Computed values

With r2SCAN, we obtain for NbPt3 (Pm-3m) (remark: without LO-TO splitting) a highest zone-center phonon frequency of 165 cm⁻¹.
With HSE03, we obtain for LaLuGa2O6 (I-42m) a calculated smallest direct gap of 5.105 eV.
Calculations on Sr2PNbO6 (P4/mmm) with PBE yield a volume of 12.9 Å³ per atom.
With SCAN, we obtain for zinc-blende GaAs a calculated band gap of 0.67 eV. When it is measured, the band gap is 1.43 eV (sphalerite, at Γ).